Computed values

GGA-PBEsol gives BaSrSnTiO6 in Pmmm (remark: doubtful: the cell and its end members may not have kept one structure) an E_mix (ref. Ba₂SnTiO₆ and Sr₂SnTiO₆, both P4/mmm) of 2.721 meV/atom.